First-principles data

At the DFT-HSE06 level, HgCd$_5$S$_3$Te$_3$ [Cm, monoclinic] shows a crystal density of 5.697 g/cm3, an average nearest-neighbor distance of 2.622 Å, a unit-cell parameter a of 16.30 Å, a b lattice parameter of 4.409 Å, a unit cell dimension c of 10.45 Å and a conventional-cell β of 105.5 deg. According to DFT-r2SCAN, Sc2V2O7 [C2/m] (spins alternating (110) planes) has a crystal density of 3.598 g/cm3 and an average nearest-neighbor distance of 1.856 Å.